Simulation summary

At the HSE06 on r2SCAN geometries level, an In atom (bonded to 5 O; 3.03 Å from the defect) at interstitial H (charge -1; as H on metal; nearest metals Zn at 1.7 Å, Ga at 1.9 Å, In at 3.0 Å, In at 3.3 Å and Zn at 3.4 Å) in amorphous InGaZnO₄ (a-InGaZnO₄) (remark: such values missed their lab check, which had only other elements; a learned potential made the glass; usually not the lowest form at this charge) shows a nuclear quadrupole interaction constant C_Q(¹¹⁵In) of 222 MHz.